DFT results

According to transition-state theory on HSE06-D3(BJ)//r²SCAN+rVV10, the reaction [C6H6N]* + Ru(tmm)(CO)3 → [C6H6N]Ru(tmm)(CO)2* + CO (Ru(tmm)(CO)3 = tricarbonyl(trimethylenemethane)ruthenium) at a full inhibitor layer of aniline (bound by aniline → C6H6N* + H*; 1.7 per nm²) on bare amorphous HfO2 (1.19 nm² cell, gas at 10 Pa) (remark: not checked against measurements; an unconfirmed saddle; one patch of a glass that a learned potential made; with estimated vibrations) has a log10 of the net rate per site in s⁻¹, ignoring competing reactions (150 °C) of -18.0, a log10 of the net rate per site in s⁻¹, ignoring competing reactions (250 °C) of -14.7 and a log10 of the net rate per site in s⁻¹, ignoring competing reactions (350 °C) of -12.5.
At the transition-state theory on r²SCAN+rVV10 level, the reaction [C7H5O2]* + Ru(EtCp)2 → EtCp* + [C7H5O2]Ru(EtCp) (Ru(EtCp)2 = bis(ethylcyclopentadienyl)ruthenium) at a full inhibitor layer of benzoic acid (bound by PhCOOH + OH* → C7H5O2* + H2O; 3.4 per nm²) on amorphous SiO2 with 4.1×10¹⁴ OH/cm² (1.45 nm² cell, gas at 10 Pa) (remark: not checked against measurements; from a constrained structure, not a true saddle; one patch of a glass that a learned potential made; the final products' energy is unknown; the slab has a lower form; with estimated vibrations) shows a log10 of the net rate per site in s⁻¹, ignoring competing reactions (150 °C) of -59.4, a log10 of the net rate per site in s⁻¹, ignoring competing reactions (250 °C) of -48.7 and a log10 of the net rate per site in s⁻¹, ignoring competing reactions (350 °C) of -41.4.
According to optB88-vdW//r²SCAN+rVV10, the reaction GaMe3 → GaMe2* + Me* (GaMe3 = trimethylgallium) at a full inhibitor layer of butanethiol (bound by BuSH → C4H9S* + ½ H2; 5.6 per nm²), less one molecule per cell, on clean TiN(100) (1.78 nm² cell) (remark: not checked against measurements; from a constrained structure, not a true saddle; the inhibitors move aside, over an unknown barrier; the reference layer relaxed to a lower form) has a transition-state energy (relative to the separated reactants) of 0.76 eV, an activation barrier (from the adsorbed state) of 1.30 eV and a shift of the transition-state energy by the inhibitor (inhibited less uninhibited surface, each at its best site) of 0.83 eV.
According to transition-state theory on r²SCAN+rVV10, the reaction Ru(PhEt)(Et-chd) → Ru(PhEt)* + Et-chd* (Ru(PhEt)(Et-chd) = (1-ethyl-1,4-cyclohexadiene)(ethylbenzene)ruthenium) at a full inhibitor layer of aniline (bound by aniline → C6H6N* + ½ H2; 5.4 per nm²), less one molecule per cell, on Cu(111) (clean surface) (1.48 nm² cell, gas at 10 Pa) (remark: not checked against measurements; a surface atom is drawn up, over an unknown barrier; from a constrained structure, not a true saddle; the final products' energy is unknown; the inhibitors move aside, over an unknown barrier; with estimated vibrations) has a log10 of the net rate per site in s⁻¹, ignoring competing reactions (150 °C) of -31.9, a log10 of the net rate per site in s⁻¹, ignoring competing reactions (250 °C) of -25.7 and a log10 of the net rate per site in s⁻¹, ignoring competing reactions (350 °C) of -21.5.